Within RPBE ΔSCF on r2SCAN+rVV10 geometries, a surface Ru atom (bonded to 6 Al and 4 Ru, and to Al of the adsorbate; level with the adsorbate-free surface's top heavy atom) beside reacted AlMe2Cl (split into C2H6Al (on Ru) and Cl (on Al and Ru)) on clean (110)-oriented RuAl surface (coverage 1.00 per nm²) (remark: its lab check passed, but had no case like this; other products may be lower) is found to have a core-level Ru 3d5/2 binding-energy shift (relative to the substrate's own line) of -0.03 eV.